First-principles data

- anatase TiO2 (space group I41/amd), +2% biaxial strain in the (001) plane, other dimensions held: PET-MAD-S 1.6+D3(BJ) (machine-learned potential) energy difference ΔE with respect to the unstrained lattice 12.90 meV/atom, average in-plane stress (tensile positive) 8.698 GPa
- Ga2AlAs3 (space group Imm2), +1.6% uniaxial strain along [010]: DFT-r2SCAN energy difference ΔE with respect to the unstrained lattice 2.133 meV/atom, uniaxial stress σ (positive in tension) 1.863 GPa
- MoNiSi2 (space group P21): DFT-PBE DOS near E$_{F}$ (about ±0.2 eV) 0.395 states/eV per atom
- HfNb2TaSi4 (space group Pmm2): PET-MAD-S 1.6 (machine-learned potential) formation energy from the elements -0.34 eV per atom
- W2MoO9 (space group P-3m1): DFT-PBE mean atomic volume 14.0 A^3/atom
- NiIn$_{2}$SnO$_{6}$ (space group P$\bar{6}$m2), +1.2% biaxial strain parallel to (0001): vdW-DF2 DOS near E$_{F}$ (about ±0.2 eV) 0.143 states/eV per atom
- Cs$_{2}$HgGeCl$_{6}$ (space group Amm2), uniaxial strain ε = +1.5% along [001]: DFT-r2SCAN energy difference ΔE with respect to the unstrained lattice 0.415 meV/atom, uniaxial stress σ (positive in tension) 0.290 GPa
- MnSnBi (space group Fmmm), -1.5% biaxial strain parallel to (010): DFT (LDA) magnetization M 0.97 μB/atom
- InAl$_{2}$P$_{3}$ (space group Imm2): DFT-PBE (remark: doubtful: it includes the strain energy of another functional's geometry) formation energy from the elements -0.50 eV per atom
- AlInGa2O6 (space group R3): DFT-PBEsol m$_{e}$* 0.25 mₑ
- RuCo$_{3}$GeSi$_{3}$ (space group R3), -1.5% biaxial strain parallel to (0001): PET-OMat-S (machine-learned potential) mean atomic volume 11.7 A^3/atom
- Ag$_{3}$Cu$_{3}$N$_{2}$ (space group P$\bar{4}$m2): DFT-PBE formation energy from the elements 0.53 eV per atom